At the PBEsol + Boltzmann transport with a constant mean free path level, the niobium ruthenium boride NbRuB (No. 51) (r2SCAN structure, axes b < c < a) (remark: the same calculation in r2SCAN missed its lab check; a component's sign depends on the scattering that is assumed; so anisotropic that a polycrystal's value can lie far from the mean) shows an ordinary R_H (B ∥ a, B → 0, 295 K) of -0.226 ×10⁻¹⁰ m³/C, a low-field Hall coefficient R_0 for H ∥ b at T = 295 K of -10.1 ×10⁻¹⁰ m³/C, an ordinary weak-field Hall coefficient at 295 K with the field along the c axis (negative for electron-like carriers) of -2.92 ×10⁻¹⁰ m³/C and a direction-averaged ordinary low-field Hall coefficient R_H at 295 K (negative for electrons) of -4.40 ×10⁻¹⁰ m³/C.
According to rev-vdW-DF2//r²SCAN+rVV10, the etch step (*O)3SiH + HF(g) + H2O(g) → (*O)2SiHF + *OH + H2O(g) (HF breaking the Si-O back bond, with H2O as the proton's relay) on α-cristobalite SiO₂(101) surface with 4.9 single silanols/nm² (1.63 nm² cell) (remark: not checked against measurements) has an energy change on co-adsorbing the two unreacted molecules (negative means bound) of -1.29 eV, a ΔE (separated reactants → separated products) of 0.11 eV, a reaction energy ΔE at the most favourable site found (isolated reactants to isolated products) of -0.42 eV and a reaction energy ΔE_r (free reactants to adsorbed products, desorption excluded) of -0.38 eV.
According to r²SCAN+rVV10, one He atom in amorphous hydrogenated silicon carbonitride (a-SiCN:H) containing 39 at.% hydrogen (Si₃₆N₂₂C₂₈H₅₄ model) (at one cell's bottleneck, centred 2.11 Å from the nearest atom of the undisturbed glass, closest contact He to H 2.24 Å) (remark: the glass is a bond-switching model) has a jump length across the barrier of 6.8 Å, a max. net displacement of a matrix atom in the diffusion jump of 0.0 Å, a saddle-point energy of that single hop relative to its higher-energy endpoint (lower-precision settings) of 0.07 eV and a single-hop migration barrier from the deeper site (coarser settings) of 0.08 eV.
According to detailed balance with unit sticking on optB88-vdW//rev-vdW-DF2, CH₃CHCH₂* on Si-terminated IrSi(011) (setting with b < a < c) (remark: the same calculation in rev-vdW-DF2 missed its lab check on binding energies) has a log10(k_des/s⁻¹) at 200 °C of 7.0, a log10(k_des/s⁻¹) at 300 °C of 8.9 and a log10(k_des/s⁻¹) at 400 °C of 10.2.
At the r²SCAN level, H_i near the a-HfO₂/a-InGaZn₄O₇ interface (1.1 Å into the amorphous HfO2 from interface 1, bonded to 1 O at charge +1, bonded to 1 Hf + 1 Zn at charge -1) (remark: one site in one model; one charge is only metastable; its depth differs with its charge; the same calculation in HSE06 missed its lab check) shows a +1/-1 CTL referenced to the VBM of amorphous InGaZn₄O₇ of 2.33 eV.
According to rev-vdW-DF2//r²SCAN+rVV10, an inhibitor layer of benzotriazole (bound by benzotriazole → C6H4N3* + ½ H2) on clean Cu(111) (1.48 nm² cell) (remark: r2SCAN+rVV10 missed its lab check on layers' densities and losses) has a saturation coverage θ_sat (filled until no sites remain or further molecules gain over 0.7 eV less than the first) of 4.7 molecules per nm².
According to optB88-vdW//rev-vdW-DF2, Si₂H₆* dissociation into SiH₃SiH₂* and H* on Si-terminated C54 TiSi₂(111) with 8.8 Si adatoms per nm² (1.36 nm² cell) (remark: the same calculation in rev-vdW-DF2 missed its lab check on clean surfaces' barriers; it binds differently on the clean surface) has a ΔΔE_TS (covered − clean, each vs. gas phase) of 0.93 eV.
At the transition-state theory on ωB97M-V//r²SCAN+rVV10 level, the reaction Si-H* + AsH3 → Si-AsH2* + H2 on H/Si(110) (1 H on each first-layer Si) (1.25 nm² cell, gas at 10 Pa) (remark: r2SCAN+rVV10 missed its lab check on sticking probabilities) shows an Arrhenius activation energy referenced to the adsorbed state at 250 °C of 2.39 eV, a log10 of the rate constant from the adsorbed state in s⁻¹ at 250 °C of -11.4, a base-10 logarithm of the reverse rate coefficient in s⁻¹ at 250 °C of -15.2 and a log10 of the reactive sticking probability at 250 °C of -24.5.
At the rev-vdW-DF2 level, SiH3(NMe2) adsorbed on Mo(110), with half a layer of O in threefold hollows (2×1) (coverage 0.89 per nm², intact) (remark: not checked against measurements; at best metastable, as a reacted form is lower in r2SCAN+rVV10) shows an energy of adsorption, negative when adsorption is favorable of -0.91 eV.
At the rev-vdW-DF2//PBE0-D3(BJ) level, the gas-phase reaction MoO2I → MoO2 + I (remark: not checked against measurements) shows a heat of reaction, ΔH, at 298 K of 317.5 kJ/mol.
At the ωB97M-V//PBE0-D3(BJ) level, gaseous PtMe2(tmeda) (tmeda: tetramethylethylenediamine) shows a multiplicity (2S + 1) of the ground state of 1.
At the r²SCAN-D4/SMD//B3LYP-D4 level, Ga–N bond cleavage in Ga(OH)₂(H₂O)-NHGa(OH)₂(H₂O) (GaN cluster model) by acetic acid in aqueous solution (3 further explicit waters, etchant at 1 mol/L, a path on which the metal first binds the new group) (remark: this method missed its lab check; includes the metal's uptake of water; the metal may hold too few waters; forms with a further bridge, which can be much lower, were left out) shows a complexation free energy at 25 °C (reactant complex minus separated reactants) of -15.8 kJ/mol, an activation free energy ΔG‡ from the isolated reactants to TS1 at 25 °C (H transfer with formation of the Ga-O bond) of -0.5 kJ/mol, a G(intermediate) − G(separated reactants) at 25 °C (bond intact, new non-aqua ligand on the metal) of -20.4 kJ/mol, a relative free energy of TS2 at 25 °C (Ga-N cleavage, separated reactants taken as zero) of 23.6 kJ/mol and a G_rel of the product complex (25 °C, reference: infinitely separated reactants) of -40.2 kJ/mol.
According to one-shot HSE06 on r²SCAN+rVV10 orbitals and geometries, a free-standing ZrO₂ slab (parent phase: polar orthorhombic Pca21, orientation: (111), cation layers: 3) (polar axis c, in-plane lattice relaxed, with areas as cut, bare, faces named by its polarization as cut) (remark: not checked against measurements) has a bulk energy of the parent phase with respect to monoclinic P21/c bulk of 62.4 meV per cation.
According to ωB97X-D3(BJ), the reactant complex of the gas-phase abstraction NbBr5 + CH3 → NbBr4 + CH3Br (doublet) has a S_rel (298 K, 1 bar, separated reactants as zero) of -119.6 J/(mol K), a Nb···C separation in the additional bonding contact between the reactants of 2.86 Å, a Mayer bond index of the additional Nb–C bond joining the two reactants of 0.39, an overall charge on the first reactant's atoms by Hirshfeld (stockholder) partitioning of -0.09 e and a summed atomic spin populations Σρ_spin of the reactant 1 fragment of 0.23.
At the r²SCAN + T-matrix and Boltzmann transport level, Sc replacing Si in β-SiC (charge -1, no free-carrier scattering, 1e20 defects/cm³) (remark: this method missed its lab check on dopants that give free carriers; the defect's scattering is probably a little low; may not be converged in the phonon mesh) shows a κ_L (300 K, defect IFC perturbation only) of 289 W/(m·K).
According to r²SCAN, H interstitial in 3:1:2 (In:Ga:Zn) amorphous In-Ga-Zn oxide (charge +1, as a hydroxyl whose O is bonded to Zn at 2.07 Å, In at 2.12 Å, with the next O 1.83 Å from H) (remark: a learned potential made the glass; this method's wavenumbers just missed their lab check) has a ν_O-H (harmonic) of 3417 1/cm, an O–H bond length of 0.981 Å and a net charge on H by Bader partitioning of 0.60 e.